DFT results

Calculations on Y$_2$TaN$_3$O (space group Immm) (under 10 GPa pressure) with CHGNet 0.3.0 (machine-learned potential) yield a volume of 13.0 Å³ per atom.